First-principles data

When tungsten carbide (WC) (P63/mmc, no. 194) is calculated with MACE-MPA-0 (machine-learned potential), the total energy with respect to the P4/nmm structure is -278.2 meV atom⁻¹.
When FeAlGe (P42/mmc) is calculated with TPSS (remark: doubtful: it includes the strain energy of another functional's geometry), the total energy with respect to the P4/nmm structure is 107.8 meV atom⁻¹.
When B2 nitinol is calculated with LDA (remark: doubtful), the total energy with respect to the P4/nmm structure is -36.69 meV atom⁻¹.